First-principles data

Co7AgNi2 [P3m1] | DFT-PBEsol | cell volume per atom: 11.1 Å³ per atom
VAu [R-3m] | PET-OMat-S (machine-learned potential) | ΔEf: 0.17 eV per atom